Task: estimate the LAK on r2SCAN geometries result for an O atom (bonded to 1 In, 1 Ga and 2 Zn; 2.56 Å from the defect) at an O vacancy (charge +2; the missing O was bonded to 2 Ga and 2 Zn; nearest metals Zn at 1.8 Å, Zn at 2.5 Å, Ga at 2.5 Å, Ga at 2.6 Å and Zn at 3.5 Å) in amorphous InGaZnO4 of low density (5.24 g/cm³) (remark: such values missed their lab check; a learned potential made the glass; includes a lasting rearrangement of the glass).
Answer: quadrupole coupling C_Q of ¹⁷O 3.09 MHz

Q: What does r²SCAN give for an O atom (bonded to 4 In; 3.10 Å from the defect) at interstitial H (charge -1; as a hydroxyl; nearest metals In at 2.6 Å, In at 2.7 Å, In at 3.0 Å, In at 3.1 Å and In at 3.2 Å) in amorphous In2O3 (remark: such values missed their lab check; a learned potential made the glass; it may ionize in a larger cell; metals trap two of the electrons, and in HSE06 such forms are almost never as stable as charge +1; includes a lasting rearrangement of the glass)?
A: The quadrupole coupling C_Q of ¹⁷O is 2.26 MHz and the field-gradient asymmetry η is 0.54.

Q: What does HSE06 on r2SCAN geometries give for an O atom (bonded to 1 In, 1 Ga and 2 Zn; 2.59 Å from the defect) at an O vacancy holding one H (charge -1; as H on metal; the missing O was bonded to 1 In, 1 Ga and 1 Zn; nearest metals In at 1.7 Å, In at 2.0 Å, In at 2.3 Å, Zn at 2.3 Å and Zn at 3.7 Å) in amorphous 5:1:6 indium-gallium-zinc oxide (remark: such values missed their lab check; a learned potential made the glass; the structure isn't a minimum in HSE06; metals trap two of the electrons, and in HSE06 such forms are almost never as stable as charge +1; the sign means little, as η is near 1)?
A: The quadrupole coupling C_Q of ¹⁷O is 2.58 MHz.